compound	space group	case	functional	remark	result
SiO2 on Si(001)	-	Si dangling bond (backed by three Si) with added F (charge 0; at the interface; nearest its centre are F at 0.8 Å, Si at 0.8 Å and Si at 2.7 Å) in a stack	PBEsol on HSE06 geometries	atoms' shifts narrowly missed their lab check; one small model of the interface	defect-induced O 1s core-level binding energy shift (initial-state approximation, mean of 2 atoms at 3.6 Å from the defect centre, higher-valued of 2 groups there) -0.01 eV; defect-induced Si 2p XPS binding energy shift in the initial-state approximation for the one atom of the lower-valued of 2 types located 3.7 Å from the center of the defect -0.10 eV; change in Si 2p binding energy on introducing the defect (initial-state model, single atom, higher in value of 2 kinds of site 3.7 Å from the defect centre) 0.04 eV; defect-induced initial-state O 1s core-level shift for one atom 3.8 Å from the defect center -0.04 eV; defect-induced initial-state Si 2p core-level shift for one atom 3.9 Å from the defect center -0.07 eV; defect-induced initial-state O 1s core-level shift for one atom 4.0 Å from the defect center -0.03 eV
(N2)_i in a-GaZnO (Ga:Zn = 1:5)	-	adjacent to a void, where the 0 charge state is an intact N2 molecule with one N coordinated to no cation and the other to Zn at 2.45 Å, E_F at the conduction band edge, with respect to gaseous N2	HISS	a learned potential made the glass; not checked against measurements; without dispersion; one site in one model	energy required to form the defect in charge state 0 0.46 eV
reaction N2* → 2 N* on Si-terminated HfSi(210) (axes b < c < a)	-	-	optB88-vdW//rev-vdW-DF2	not checked against measurements	reaction energy for separately adsorbed reactants and products -2.00 eV
amorphous HfO2 with a surface OH density of 6.7 nm⁻²	-	surface Hf atom (bonded to 7 O; 2.6 Å below the adsorbate-free surface's top heavy atom) beside intact adsorbed Zr(NMe2)4, surface concentration Γ = 0.84 nm⁻²	r2SCAN ΔSCF on r2SCAN+rVV10 geometries	its lab check passed, but had no case like this; one small patch, and a learned potential made the glass; at best metastable, as a reacted form is lower; a bond of the surface opens; less sure for a transition metal in a compound	Hf 4f7/2 relative binding energy (substrate line set to zero) 0.57 eV; Hf 4f7/2 BE shift from the substrate line (initial-state part only) 0.44 eV; final-state relaxation term in BE(Hf 4f7/2) − BE(substrate Hf 4f7/2) 0.13 eV
Cl-terminated Si(100)-(2×1) (one Cl per dimer atom)	-	etch step (*Si)2(*SiCl)SiCl + NH3(g) → (*Si)2(*SiCl)Si(NH2) + HCl(g) (NH3 replacing Cl), 1.18 nm² surface cell	r2SCAN+rVV10	this method missed its lab check on barriers; a higher saddle may lie on the way; the saddle covers only a later part of the step; the saddle covers only part of the step	ΔE‡_rev (adsorbed products → TS) 0.19 eV
surface-bound CH2NH on silicon-terminated C54-TiSi2(111)	-	-	detailed balance with unit sticking on RPBE//rev-vdW-DF2	the same calculation in rev-vdW-DF2 missed its lab check on binding energies	log10 k_des (s⁻¹) at 200 °C 8.2; log10 k_des (s⁻¹) at 300 °C 9.8; log10 k_des (s⁻¹) at 400 °C 11.0
clean Ru(0001)	-	reaction Hf(NMe2)4 → C8H23HfN4* + H* (by C-H scission; Hf(NMe2)4 = tetrakis(dimethylamido)hafnium) at a full inhibitor layer of 1,2,4-triazole (bound by triazole → C2H3N3*; 3.8 per nm²), less one molecule per cell,, A = 1.57 nm², P = 10 Pa	transition-state theory on rev-vdW-DF2//r2SCAN+rVV10	not checked against measurements; an unconfirmed saddle; assumes that the H is carried off; with estimated vibrations	log10 of the net rate per site in s⁻¹ at 150 °C, ignoring competing reactions -2.1; log10 of the net rate per site in s⁻¹ at 250 °C, ignoring competing reactions -3.0; log10 of the net rate per site in s⁻¹ at 350 °C, ignoring competing reactions -3.6
GaN	F-43m	substitutional P on the N site at the (111) intrinsic stacking fault, q = 0	r2SCAN	-	QTAIM charge of P in the site adjacent to the fault plane -1.11 e; d_NN(P), site closest to fault plane 2.199 Å; Q_Bader(P), far from the fault -1.09 e; distance between P and its closest neighboring atom, far from the fault 2.198 Å; ΔV_rel at a site remote from the fault plane 14.4 Å3
an extra Sr atom in organosilicate glass (SiCOH) with one methyl group to each Si	-	charge +2, Fermi level at mid-gap, mean over cells' lowest sites	PBEsol on r2SCAN geometries	not checked against measurements; the glass is a bond-switching model	dissolution energy relative to bulk Sr -0.81 eV; solution energy relative to an isolated Sr atom -2.62 eV
pristine TiN(100)	-	reaction Mo(NtBu)2(NMe2)2 → Mo(NtBu)2(NMe2)* + NMe2* (Mo(NtBu)2(NMe2)2 = bis(tert-butylimido)bis(dimethylamido)molybdenum) at a full inhibitor layer of 3-hexyne (bound by hexyne → C6H9* + ½ H2; 2.8 per nm²), A = 1.78 nm², P = 10 Pa	transition-state theory on r2SCAN+rVV10	not checked against measurements; a product has no bond to the surface, and might desorb; an unconfirmed saddle; its electronic state is in doubt; other bonds change too; the inhibitors move aside, over an unknown barrier; with estimated vibrations	log10 of the backward rate constant (s⁻¹) at 250 °C 1.0
amorphous Ga-Zn oxide (Ga:Zn = 1:1)	-	O atom (bonded to 2 Ga and 2 Zn at 1.92 to 2.21 Å), defect-free, quenched sample 1	r2SCAN	such values missed their lab check; a learned potential made the glass	¹⁷O NMR quadrupolar coupling parameter C_Q -2.71 MHz; η_Q 0.46
B-substituted wurtzite Ga0.75Sc0.25N (16.7% cation-site substitution)	-	zero stress, single Ga28Sc12B8N48 SQS, monodomain state	HSE06	not checked against measurements	elastic constant C11 311 GPa; elastic constant C12 145 GPa; elastic constant C13 126 GPa; elastic constant C33 275 GPa; elastic constant C44 88 GPa
a-InGaZnO (In:Ga:Zn = 5:1:3)	-	Zn atom (bonded to 4 O at 1.92 to 2.10 Å), quenched, defect-free, sample ID 2	r2SCAN	such values missed their lab check; a learned potential made the glass	⁶⁷Zn quadrupole coupling constant (C_Q) 24.6 MHz; η_Q 0.74
clean Cu(111)	-	F atom (bonded to 3 Cu of the surface; one of 2 alike) of reacted XeF2 (split into Xe (with no bond to the surface) and 2 × F (on Cu)), surface concentration Γ = 1.14 nm⁻²	r2SCAN ΔSCF on r2SCAN+rVV10 geometries	its lab check passed, but had no case like this; other products may be lower	E_B(F 1s) (E_F = 0, calibrated to one experimental line) 683.06 eV
gas-phase reaction Si(NMe2)3(NiPr2) → SiH(NMe2)3 + iPrN=CMe2	-	-	PBE0-D3(BJ)	not checked against measurements	one-step activation enthalpy at 298 K 300.7 kJ mol⁻¹; Δ‡S (one step, 298 K, 1 bar) -12 J/(mol K)
interstitial B at the coincidence interface of Al-terminated θ-CuAl2(001) with TiN(001)	-	1 solute per 0.72 nm², 1:4 surface unit cell match, twist angle 0°, TiN strain 0.3% and 0.3%	r2SCAN	this method missed its lab check; an idealized interface, with no sites tried inside the TiN	Rice-Wang embrittlement energy per solute atom, signed negative for embrittlers and positive for cohesion enhancers, solute ending up on the TiN fracture surface 0.85 eV; change in Griffith work of interfacial separation due to the solute, per unit area, solute on the TiN free surface after cleavage 0.19 J m⁻²
InGaZnO4	P2/m	Si on Ga's site next to interstitial O, Ga and Zn ordered in rows, charge +1, C1 but nearly Cs symmetry, local vibrational mode: the 2nd highest of 4, mainly a stretch of O-Si	r2SCAN	its lab check passed, but had no case like this	harmonic wavenumber 799 cm^-1; harmonic vibrational frequency with silicon-30 substituted for the defect's silicon-28 atom 788 cm^-1; harmonic vibrational frequency with ¹⁸O substituted for ¹⁶O at an O site 1.69 Å from the defect Si atom 786 cm^-1
C-doped tetragonal Hf0.5Zr0.5O2 (P42/nmc) with 3.12% of the cation sites substituted	-	fully relaxed, single Zr16Hf15CO64 SQS	LDA	the same calculation in r2SCAN+rVV10 missed its lab check; the tetragonal cell is distorted, and is tetragonal only on average	energy difference from the polar Pca2_1 phase, E − E(Pca2_1) 30.9 meV per formula unit
AlIr	Pm-3m	freestanding 0.48-nm-diameter nanowire oriented along the [100] direction, 4-atom Al2Ir2 repeat unit	PBEsol on rescaled r2SCAN geometries	this method missed its lab check on elements' work functions	Φ 4.27 eV
BPSG with an atomic ratio B:P:Si = 3:2:14 (modeled as Si28B6P4O75)	-	reaction P=O + HF → P(F)-OH of one molecule with one P=O bond, at one 1.45 Å bond picked as typical, with the attacked P bonded to O at 1.45, O at 1.54, O at 1.57 and O at 1.60 Å, and the double bond's O to 1 P, before the molecule comes	r2SCAN+rVV10	the glass is a bond-switching model	Bader charge on the attacked P atom 3.76 e; Bader net atomic charge q(O) of the double-bond oxygen -1.46 e
substitutional hydrogen on an oxygen site, H_O, in amorphous indium gallium zinc oxide (In:Ga:Zn = 2:3:1)	-	mean of the values at the individual sites	HSE06 (relaxed in HSE06) + transition-state theory with r2SCAN prefactors	a learned potential made the glass; not checked against measurements; in r2SCAN it would probably ionise first at some sites	log10(k/s⁻¹) of the lowest-barrier metal-to-metal H hop at 100 °C, q = +1 -4.3; log10(k/s⁻¹) of the lowest-barrier metal-to-metal H hop at 250 °C, q = +1 0.6; log10(k/s⁻¹) of the lowest-barrier metal-to-metal H hop at 400 °C, q = +1 3.4
gas-phase Ga(OH)⁺ production via e⁻ + Ga(OH)2 → Ga(OH)⁺ + OH + 2e⁻	-	-	PBE0-D3(BJ)//ωB97X-D3(BJ)	not checked against measurements	thermochemical threshold E_th(0 K) 11.63 eV
D022 Ni3V	-	(001) single crystal, transport along [100], fully diffuse surface scattering (p = 0)	r2SCAN + a Boltzmann size-effect model	not checked against measurements; its bulk resistivity comes from a calculation that missed its lab check	295 K resistivity of a 5 nm-thick film 25.7 micro-ohm cm; 295 K resistivity of a 10 nm-thick film 20.1 micro-ohm cm; 295 K resistivity of a 20 nm-thick film 16.9 micro-ohm cm
P at the Σ3 (112)[1-10] symmetric tilt grain boundary (coherent twin) in bcc Mo	-	substituting for Mo, 1.37 solute atoms per nm²	r2SCAN	-	minimum P-Mo distance 2.58 Å; phosphorus solute charge by Bader partitioning -1.05 e; segregation-induced normal expansion of the grain boundary, relative to the undecorated boundary -0.05 Å